Computed values

Task: estimate the PBE result for Ga substituting for Si (Ga_Si) (site 2 of 3) in SnSi2Ge3 (Cm) (sublattice concentration 1/12).
Answer: unit-cell parameter a 7.090 Å, b-axis lattice constant 12.33 Å, c-axis lattice parameter 7.100 Å, mean distance between the dopant and its 4 nearest neighbours 2.502 Å and relative variation of the volume per atom -0.018 %

Q: What does PBE give for CuZnAl4 (I422)?
A: The unit-cell parameter a is 6.178 Å and the c-axis lattice parameter is 4.933 Å.